At the r2SCANh level, MgCdZnHgTe<sub>4</sub> (space group Aem2, orthorhombic) (remark: doubtful: it includes the strain energy of another functional's geometry) shows an energy relative to the composition-weighted average of MgCdHg<sub>2</sub>Te<sub>4</sub> and MgCdZn<sub>2</sub>Te<sub>4</sub> in their Pmm2 forms of -2.226 meV atom⁻¹.